According to WC, ordered In₀.₅Al₀.₂₅Ga₀.₂₅P₀.₅As₀.₅ in Ima2 (remark: doubtful: it includes the strain energy of another functional's geometry) has an energy relative to the P2 order of 5.841 meV/atom.